DFT results

crystal & symmetry & method & result \\
\hline
Lu$_{2}$MgGe$_{2}$ & No. 127 & r2SCAN & mean Bader effective charge Q$_{B}$ of Lu 1.44 e; mean Bader effective charge Q$_{B}$ of Mg 1.16 e; mean Bader effective charge Q$_{B}$ of Ge -2.02 e \\
Zr3Ru4P4 & Immm & r2SCAN & plasma energy 3.31 eV; RMS Fermi velocity 3.98 ×10⁵ m/s; product of resistivity and mean free path 18.8 ×10⁻¹⁶ Ω m²; minimum plasma frequency 2.36 eV; maximum plasma frequency 3.97 eV; ρ × λ (best axis) 13.5 ×10⁻¹⁶ Ω m² \\
SrTi(PO4)2 & C2/m & r2SCAN & ΔH$_{f}$ -2.95 eV per atom \\
zircon-type NbBO$_{4}$ & - & r2SCAN & mean Bader effective charge Q$_{B}$ of Nb 2.94 e; mean Bader effective charge Q$_{B}$ of B 2.45 e; mean Bader effective charge Q$_{B}$ of O -1.35 e \\
C$_{12}$H$_{26}$S$_{2}$ & No. 2 & r2SCAN+rVV10 & electron effective mass 2.20 m_0 \\
Fr$_{2}$CrBr$_{4}$ & No. 139 & r2SCAN+U+rVV10 & interband ε$_{2}$ at 0.5 eV 0.41; interband ε$_{2}$ at 0.75 eV 1.8; interband ε$_{2}$ at 1 eV 1.9; interband ε$_{2}$ at 1.25 eV 0.83; interband ε$_{2}$ at 1.5 eV 0.32; interband ε$_{2}$ at 2 eV 0.02 \\
Cr$_{2}$O(PO$_{4}$) & No. 15 & r2SCAN+U shifted to the HSE06 gap & n$_{∞}$ 1.94; electronic dielectric constant 3.76; real part of the complex refractive index at 589 nm 2.03; static electronic birefringence 0.134; birefringence value (Δn) at λ = 589 nm 0.244; energy at which direct absorption first reaches 1 per micrometre 2.62 eV \\
MnPtCr$_{2}$O$_{8}$ & No. 65 & r2SCAN+U & ΔH$_{f}$ -1.67 eV per atom \\